Simulation summary

r²SCAN run on TiW3P4 (Pm) finished: states at Fermi level with spin-orbit coupling = 0.50 per eV per atom, cohesive energy with spin-orbit coupling = 5.72 eV/atom
r²SCAN run on orthorhombic V2Pd2Pt (No. 65) (remark: With all its spins parallel, the crystal lies 65 meV per spin above this order in r2SCAN, which is far less than in the model. So its spins don't follow the model, and none of these values can be relied on) finished: mean spins with what they induce (V) = 1.3 μB
r²SCAN run on orthorhombic Ta4Nb3Au (No. 47) finished: volume = 18 Å³ per atom
r²SCAN run on tetragonal AgCuHgGeS4 (No. 82) finished: electron mass (in the ab plane) = 0.094 m_e, electron mass (along c) = 0.11 m_e